| Compound | Space group | System | Functional | Remark | Surface energy [J/m2] | lab value |
|---|---|---|---|---|---|---|
| BaSn2As2 | P42mc | (001) surface | r²SCAN+rVV10 | - | 0.63 | - |
| tetragonal Mn4Pt2Cu2N | P4/mmm, #123 | (001)-oriented surface | r²SCAN | - | 1.60 | - |
| Zn2InAlSeS4 | R3m | (01-12) surface | r²SCAN+rVV10 | - | 0.62 | - |
| tetragonal Zn2BeWN4 | I-4, #82 | (123)-oriented surface | r²SCAN | may be polar | 1.76 | - |
| rhombohedral Fe9Si | R-3m, #166 | (11-20)-oriented surface | r²SCAN | - | 2.43 | - |
| CaAl2C2 | P-3m1 | (0001) surface | r²SCAN | - | 1.66 | - |
| Nb6BiSb | Fmmm | (010) surface | r²SCAN | - | 1.44 | - |
| hexagonal ZrO2 | P6_3/mmc, #194 | (10-11)-oriented surface | r²SCAN | perhaps lowered by a distortion | 0.30 | ZrO2 (monoclinic, P21/c): mean surface energy = 2.9 J/m² (surface enthalpy, hydrated surface, averaged over facets, calorimetry on nanoparticles) |
| hexagonal Y2PdAs2 | P6_3/mmc, #194 | (10-13)-oriented surface | r²SCAN | - | 1.17 | - |
| monoclinic Ag3CuTeS | P2_1, #4 | (010)-oriented surface | r²SCAN+rVV10 | - | 0.33 | - |
| Cs8CrO5(N3)3F | P1 | (001) surface, no spin | r²SCAN+rVV10 | - | 0.18 | - |
| tetragonal LiFe2Ga4 | I4/mmm, #139 | (110)-oriented surface | r²SCAN | - | 1.11 | - |
| tetragonal BaSO4 | I-4, #82 | (100)-oriented surface | r²SCAN | - | 0.40 | - |
| hexagonal PaOs3B | P6_3/mmc, #194 | (0001)-oriented surface | r²SCAN | - | 2.25 | - |
| triclinic Mg3MoN4 | P-1, #2 | (10-1)-oriented surface | r²SCAN | - | 0.96 | - |
| tetragonal Fe3Ni | P4/mmm, #123 | (221)-oriented surface | r²SCAN | - | 2.55 | - |
| triclinic Cs15Bi(PO4)4Se4 | P1, #1 | (1-10)-oriented surface | r²SCAN | - | 0.18 | - |
| FeGa | P4/mmm | (201) surface | r²SCAN | - | 1.40 | - |
| orthorhombic TaRe4C5 | Amm2, #38 | (031)-oriented surface | r²SCAN | - | 3.27 | - |
| orthorhombic NaFe2CrOF8 | Pnma, #62 | (100)-oriented surface | r²SCAN+U | - | 0.79 | - |
| trigonal Ni2Cu3 | P-3m1, #164 | (01-11)-oriented surface | r²SCAN | - | 1.87 | - |
| trigonal Li2NiN | P-3m1, #164 | (21-30)-oriented surface | r²SCAN | - | 0.69 | - |
| Pb3Fe4O9 | R-3 | (10-10) surface | r²SCAN+U | may be polar | 0.74 | - |
| MnO | F-43m | (213) surface | r²SCAN+U | may be polar | 1.32 | - |
| α-Na2PtO3 | - | (101)-oriented surface | r²SCAN | - | 1.15 | - |
| CuScS2 | P3m1 | (01-13) surface | r²SCAN | - | 0.60 | - |
| tetragonal TiAg4 | I4/m, #87 | (231)-oriented surface | r²SCAN | - | 1.32 | - |
| trigonal Cs3(TeO3)Cl | P3m1, #156 | (11-20)-oriented surface | r²SCAN | - | 0.09 | - |
| orthorhombic KBaFe3CoAs4 | Ccc2, #37 | (010)-oriented surface | r²SCAN | - | 0.64 | - |
| tetragonal Ti2VGa | P4/mmm, #123 | (110)-oriented surface | r²SCAN | - | 2.06 | - |
| orthorhombic WMo2B2 | Cmmm, #65 | (010)-oriented surface | r²SCAN | - | 3.00 | - |
| tetragonal NaGaS2 | I-42d, #122 | (102)-oriented surface | r²SCAN | - | 0.54 | - |